First-principles data

Compound, Theory, Shortest distance across the interface [Å], Interface dipole Δ [eV]
SrCl₂(111) with a hexagonal C(0001) overlayer, r2SCAN+rVV10, 3.64, 0.0263